- gas-phase formation of Al(CH3)F2 and Ga(CH3)2F from AlF3 and Ga(CH3)3 via ligand exchange: collision-limit rate theory on PBE0-D3(BJ)//ωB97X-D3(BJ) (remark: not checked against measurements; no saddle was found, and the real rate may be far lower; the pair may be trapped as a complex) log10 of an upper limit on the rate constant (cm³ molecule⁻¹ s⁻¹) at 100 °C in the high-pressure limit -12.5, log10 of an upper limit on the rate constant (cm³ molecule⁻¹ s⁻¹) at 200 °C in the high-pressure limit -11.6, log10 of an upper limit on the rate constant (cm³ molecule⁻¹ s⁻¹) at 300 °C in the high-pressure limit -11.0, log10 of an upper limit on the rate constant (cm³ molecule⁻¹ s⁻¹) at 400 °C in the high-pressure limit -10.6
- gaseous YH2(NH2), name: amidodihydridoyttrium: binary-encounter-Bethe (BEB) theory on G0W0 levels//ωB97X-D3(BJ) (remark: not checked against measurements) total electron-impact ionization cross section at the peak 9.28 Å², peak position of the electron-impact ionization cross section 62 eV
- cubic platinum dialuminide (PtAl2) [#225], unsupported nanowire of diameter 1.15 nm with its axis along [100], made, wire stoichiometry Al24Pt12, 36 atoms in the 1D unit cell: PBEsol + non-self-consistent spin-orbit coupling on rescaled r2SCAN geometries (remark: partly reconstructed from the ideal cut) g(E_F), electronic density of states per atom at the Fermi level 0.346 states/(eV atom)
- amorphous InGaO_x (In/Ga = 1/5), O atom (bonded to 1 In and 2 Ga; 2.92 Å from the defect) at an O vacancy holding one H (charge -1; as H on metal; the missing O was bonded to 4 Ga; nearest metals Ga at 1.4 Å, Ga at 1.8 Å, Ga at 2.3 Å, Ga at 2.5 Å and Ga at 3.3 Å): r²SCAN (remark: not checked against measurements; a learned potential made the glass; it may ionize in a larger cell; metals trap two of the electrons, and in HSE06 such forms are almost never as stable as charge +1; without the cell's charged background, about 0.2 eV higher per unit of positive charge; with the core hole its sign may differ) O 1s binding energy shift without final-state effects, relative to the O average in the defect-free film 0.07 eV, initial-state oxygen 1s core-electron binding energy minus that of the same atom without the defect -0.25 eV
- B3 aluminum phosphide, Cu_{Al} defect: r²SCAN d_min(Cu–P), q = -1 2.31 angstrom, copper displacement from the lattice site in the -1 charge state 0.03 angstrom, d_min(Cu–P), q = -2 2.29 angstrom, copper displacement from the lattice site in the -2 charge state 0.01 angstrom
- AlH3(N(CH3)3) adsorbed on Al-terminated θ-CuAl2(001) precovered with 3.3 (Cp) per nm², 1.83 nm² cell: RPBE//rev-vdW-DF2 (remark: the same calculation in rev-vdW-DF2 missed its lab check on clean surfaces; the surface itself rearranges; an adsorbed state may be short-lived; the search may have missed a lower arrangement of the layer) adsorption energy (negative values indicate binding) 0.25 eV
- clean m-ZrO2(-111), C atom (in CH3O; bonded to 3 H and O) of reacted SiMe3(OMe) (split into C3H9Si (on O) and CH3O (on Zr)), surface coverage 0.75 nm⁻²: r2SCAN ΔSCF on r2SCAN+rVV10 geometries (remark: not checked against measurements; other products may be lower) ΔE_b C 1s relative to C bonded to 3 H and O in (CH3)3SiOCH3 vapor -1.05 eV, initial-state part of the C 1s shift (relative to C bonded to 3 H and O in gaseous SiMe3(OMe)) 0.39 eV, final-state (screening) part of the C 1s shift (relative to C bonded to 3 H and O in gaseous SiMe3(OMe)) -1.44 eV
- aqueous-phase Si–N bond cleavage by H2O, assisted by H3PO4, at the SiF2-NH linkage of the ring SiF2NH(SiH2NH) (cluster model of silicon nitride), microsolvated by 3 extra waters, 1 mol/L etchant, associative route: ωB97M-V/C-PCM//B3LYP-D4 (remark: this method missed its lab check; in ωB97M-V/SMD it lies below a neighboring minimum, so is no barrier from that side) ΔG(TS4) vs. separated reactants (H transfer, 25 °C) -30.5 kJ mol⁻¹
- Si3N4 [P31c], α-Si3N4-type structure, in shear on (0001) along [11-20], other stresses relaxed: r²SCAN (remark: not checked against measurements; the indices depend on the axes' setting, which may be turned 180° about c from the usual one) engineering shear strain at peak shear stress 35 %
- SiH4 adsorbed on Si-terminated PtSi(011) (axes b < a < c) precovered with 3.8 CH3 per nm², surface cell area 1.58 nm²: rev-vdW-DF2 (remark: this method missed its lab check on clean surfaces) adsorption energy (negative values indicate binding) -0.26 eV, change in adsorption energy relative to the clean surface (positive = weaker binding) -0.04 eV
- cubic aluminum (Al) [#225], Ag solute atom at the (111) surface, unreconstructed stepped (332) surface with 13.1 Å wide terraces separated by close-packed, {111}-microfaceted B steps, one Ag every 8.5 Å along the step direction: GGA-PBEsol (remark: the same calculation in r2SCAN+rVV10 missed its lab check; sensitive to the k-mesh) step-edge binding energy E_b (most favourable terrace site to most favourable step site, positive for attraction to the step) 0.25 eV, change in step energy per unit length on moving Ag from the terrace to the step -29 meV/Å, log₁₀(θ_step/θ_terrace) for the most favorable step and terrace sites in the dilute Boltzmann limit at 25 °C 4.2, log₁₀(θ_step/θ_terrace) for the most favorable step and terrace sites in the dilute Boltzmann limit at 200 °C 2.6, log₁₀(θ_step/θ_terrace) for the most favorable step and terrace sites in the dilute Boltzmann limit at 400 °C 1.9
- amorphous HfO2 film on amorphous Al2O3, O atom (bonded to 3 Al at 1.77 to 1.81 Å; 2.0 Å from the defect's centre; 3.0 Å into the amorphous Al2O3 from the interface) at an O vacancy (charge +2; 4.2 Å into the amorphous Al2O3 from the interface) in a stack: HSE06 ΔSCF (remark: atoms' shifts narrowly missed their lab check; one small model of the interface; includes a wider rearrangement of the stack) O 1s core-level shift with respect to the mean binding energy in the interior of a-Al2O3 without the defect 1.60 eV
- amorphous In-Zn oxide (In:Zn = 1:5), O atom (bonded to 4 Zn at 1.93 to 2.05 Å), defect-free, quenched sample 3: r²SCAN (remark: such values missed their lab check; a learned potential made the glass) C_Q(¹⁷O) -0.88 MHz, quadrupolar asymmetry 0.41
- NiCl2 (10-14), reaction Ni(NH2)* + Cl* + NH3(g) → Ni(NH2)2* + HCl(g) at a top Ni atom (originally bonded to 5 Cl), 1.44 nm² surface cell: r2SCAN+rVV10 (remark: not checked against measurements) reaction energy ΔE for taking up the ligand 0.87 eV
- otherwise clean Si(111)-2×2 with adatoms, band of the bend of GeH bonded to three Si (mixed with the bend of SiH bonded to four Si; 2 modes per cell) at the reacting site before the step H* + H* → H2(g) (at an adatom and the nearest rest atom (Si-H and Ge-H)), 1.5 nm² cell: rev-vdW-DF2 harmonic freq. (intensity-weighted avg.) 553 cm^-1
- amorphous In-Ga-Zn oxide (In:Ga:Zn = 1:3:6), O atom (neighbours Ga at 1.87 Å (which has 4 O), Zn at 1.99 Å (4 O), Zn at 2.02 Å (4 O), Zn at 2.26 Å (3 O); 3.45 Å from the defect) at an O vacancy (charge 0; the missing O was bonded to 4 Zn; nearest metals Zn at 1.6 Å, Zn at 1.8 Å, Zn at 1.8 Å, Zn at 2.9 Å and Zn at 3.1 Å): r2SCAN ΔSCF (remark: not checked against measurements; a learned potential made the glass) E_B(O 1s) − ⟨E_B(O 1s, defect-free film)⟩ -0.02 eV
- cubic nickel monoaluminide (NiAl) [#221], kink in a ledge lying along [1-11] on the (110) surface plane, unreconstructed, from vicinal (6 5 -2) and (10 7 -2) slabs (kink spacings 8.3 and 11.6 Å, terrace widths 7.7 and 8.5 Å), averaged over the four kink types: LDA on rescaled PBEsol geometries (remark: the same calculation in r2SCAN+rVV10 missed its lab check; not converged with the slab's thickness or the k-mesh; negative in at least one functional, perhaps from numerical error or the kinks' interaction) kink energy 306 meV
- cubic yttrium oxide [#206], Si_{Y} defect, on Y bonded to 6 O at 2.28 Å on average, magnetization 1 μB per cell at charge 0 and 0 μB per cell at charge -1, not the lowest-energy form at charge 0: DD-r2SCAN (remark: it has rearranged away from the named sites; one charge is never the lowest (negative U)) generalised configuration coordinate offset ΔQ between the 0 and -1 charge states 2.41 amu^½ Å, max. atomic displacement, 0/-1 0.14 angstrom
- diamond (carbon), Al_{C}-Be_{C} pair, charge +1, spin 1, about C3v symmetry, nucleus: Al with 1 Be at 1.94 Å and 6 C at 1.96 to 2.14 Å, part of the defect, 1.96 Å from the atom with the most spin: HSE (remark: the isotropic part lacks core polarization) smallest-magnitude principal component of A(²⁷Al) -68.2 MHz, principal ²⁷Al hyperfine coupling of second-largest magnitude -68.2 MHz, largest-magnitude principal value of the ²⁷Al hyperfine tensor -83.9 MHz
- amorphous InZnO_x (In/Zn = 1/2), In atom (bonded to 5 O; to 6 O without the defect; 3.80 Å from the defect) at interstitial H (charge -1; as H on metal; nearest metals Zn at 1.7 Å, Zn at 1.8 Å, In at 2.9 Å, Zn at 3.0 Å and Zn at 3.2 Å): HSE06 on r2SCAN geometries (remark: such values missed their lab check, which had only other elements; a learned potential made the glass; usually not the lowest form at this charge) C_Q (e²qQ/h) of ¹¹⁵In 148 MHz
- N interstitial near the amorphous Al2O3/amorphous InGaZn4O7 interface, depth 1.7 Å in amorphous InGaZn4O7 measured from interface 1, bonds to 1 Al and 2 O in the +3 charge state and to 1 O and 3 Zn in the -1 state: TASK (remark: one site in one model; a metastable level in HSE06; the glass itself may hold the carrier; not converged with the cell's size; its depth differs with its charge; the same calculation in HSE06 missed its lab check) (+2/+1) charge transition level above the a-InGaZn4O7 VBM 2.01 eV
- O_i in a-Ga-Zn-O (Ga:Zn = 5:1), site where it relaxes to a peroxide ion in the 0 charge state, with one O coordinated to Ga at 1.92 and 2.02 Å and the other to Zn at 1.99 Å and Ga at 2.05 Å: DD-PBE0 (remark: a learned potential made the glass; not checked against measurements, and a related check on crystals missed; one site in one model) (0/-2) CTL below the CBM 2.48 eV, (0/-2) CTL above the VBM 2.23 eV
- amorphous GaZnO_x (Ga/Zn = 1/5), O atom (bonded to 4 Zn; to 5 Zn without the defect; 3.02 Å from the defect) at interstitial H (charge +1; as a hydroxyl; nearest metals Zn at 2.5 Å, Zn at 2.5 Å, Zn at 2.6 Å, Zn at 2.8 Å and Zn at 2.9 Å): r²SCAN (remark: not checked against measurements; a learned potential made the glass; includes a lasting rearrangement of the glass; without the cell's charged background, about 0.2 eV higher per unit of positive charge; with the core hole its sign may differ) O 1s binding energy shift without final-state effects, relative to the O average in the defect-free film 0.27 eV, initial-state oxygen 1s core-electron binding energy minus that of the same atom without the defect 0.09 eV
- hydrogenated a-SiCN containing 21 atom % H (Si46N32C26H28 supercell), reaction Si-C + HCl → Si-Cl + H-C of one molecule with one Si-C bond, at one 1.92 Å bond picked as typical, with the attacked Si bonded to 1 H, 1 N and 2 C, and the leaving C to 4 Si at angles of 97°, 111° and 119° to the bond, in the product: r2SCAN+rVV10 (remark: the glass is a bond-switching model; the molecule splits at another bond first) Si–C distance for the scissile bond (attacked to departing atom) 3.18 angstrom, d(Si–Cl) between the attacked atom and the Cl from the molecule 2.01 angstrom, distance between the attacking molecule's chlorine and the transferring hydrogen 2.90 angstrom, C(leaving)–H(transferred) distance 1.09 angstrom
- monoclinic hafnium oxide [#14], La_{Hf}-W_{Hf} pair, charge +2, spin 1/2, about C1 symmetry, nucleus: O with 3 Hf at 2.04 to 2.14 Å, 2.83 Å from the atom with the most spin: HSE Fermi contact hyperfine coupling a_iso of ¹⁷O -2.67 MHz, anisotropic part b of the ¹⁷O hyperfine interaction (A∥ = a_iso + 2b) -2.88 MHz, integrated spin magnetization in the atom's Voronoi volume 0.016 electrons, N_p↑ − N_p↓ in the atom's PAW sphere 0.014 electrons
- hexagonal La2O3 [P-3m1], Fe on La's site: HSE d_min(Fe–O), q = -1 1.95 angstrom, iron displacement from the lattice site in the -1 charge state 0.41 angstrom, d_min(Fe–O), q = -2 1.87 angstrom, iron displacement from the lattice site in the -2 charge state 1.04 angstrom, d_min(Fe–O), q = -3 1.85 angstrom, iron displacement from the lattice site in the -3 charge state 0.96 angstrom
- an N dangling bond (backed by two Si) with added H near the interface of Si3N4 on the polar faces of GaN, 3.3 Å into the amorphous Si3N4 from interface 1, the Ga face, (0001), of GaN against Si3N4: HSE (remark: one site in one model; the defect moves or rebonds away from this site; a lower structure may be missing; not checked against measurements) passivation reaction energy relative to H2 molecules, with the Fermi level at GaN midgap (negative if exothermic) -1.61 eV
- reaction HOCl + Si(SiH3)4 → HCl + Si(SiH3)3(OSiH3) in aqueous solution, solutes in molecular (undissociated) form, 1 M in pure water, implicit solvation only: DLPNO-CCSD(T)/CBS//B3LYP-D4 plus ωB97M-V/SMD solvation (remark: checked against only a few measurements) change in Gibbs energy on reaction at 25 °C -381.2 kJ mol⁻¹
- Pt substituting for one Ti atom 2.2 Å below the (100) surface of TiN: rev-vdW-DF2 (remark: this method missed its lab check on pure metals; run without spin, though it may be magnetic) E_sub (Pt replacing Ti, solid Pt and Ti as references) 6.63 eV, segregation energy relative to the equivalent site 4.2 Å below the surface (negative if this site is favored) -0.92 eV
- Dy2O3 [Ia-3], interstitial Ru: HSE (remark: a lower state may be missing; less sure for a partly filled d or f shell; the host's gap may be too narrow; this method missed its lab check) (+1/0) CTL above the VBM 4.15 eV, (+1/0) CTL below the CBM 1.31 eV, (0/-2) CTL above the VBM 4.89 eV, (0/-2) CTL below the CBM 0.57 eV
- bare Ti(0001), ordered monolayer of the phosphonic acid C8H19O3P (R-PO(OH)2 → RPO3H* + ½ H2, R = octyl): BEEF-vdW on rev-vdW-DF2 geometries (remark: this kind of calculation missed its lab check; r2SCAN+rVV10's magnetism here may be an artefact; at one density or more, without spin, though the layer may be magnetic; at one density or more, a packing with broken molecules is lower, so the layer may not last; at one density or more, a packing that reacted further is lower, so the layer may not last) most stable coverage by energy per molecule (among 3.37, 3.85 and 4.49) 3.37 molecules/nm²
- P on Cu's site in amorphous Cu50Zr50, mean over sites: r²SCAN (remark: not checked against measurements; a learned potential made the glass) site-substitution energy against elemental bulk P and Cu -2.57 eV